FeBiB2O6 (R-3), keeping the YFeB2O6 lattice / PBEsol+U / net magnetization: 0.5 μB per atom